Computed values

Compound & Method & Remark & Result \\
\hline
amorphous 54ZrO$_{2}$–27HfO$_{2}$–19TiO$_{2}$ (mol%) & r2SCAN+rVV10 & a learned potential made the glass & κ$_{min}$ (Cahill-Pohl, 300 K) 1.0 W/m-K; glass-limit thermal conductivity from Cahill's formula for T ≫ Θ$_{D}$ 1.2 W/m-K; longitudinal acoustic (LA) sound velocity v$_{LA}$ 5.74 km s⁻¹; v$_{T}$ 2.93 km s⁻¹ \\
amorphous 68Ta$_{2}$O$_{5}$–18Nb$_{2}$O$_{5}$–14Al$_{2}$O$_{3}$ (mol%) & r2SCAN+rVV10 & a learned potential made the glass & c$_{v}$ (harmonic, 100 K) 0.140 J/(g K); c$_{v}$ (harmonic, 150 K) 0.209 J/(g K); c$_{v}$ (harmonic, 200 K) 0.263 J/(g K); c$_{v}$ (harmonic, 250 K) 0.304 J/(g K); c$_{v}$ (harmonic, 300 K) 0.336 J/(g K); c$_{v}$ (harmonic, 400 K) 0.378 J/(g K) \\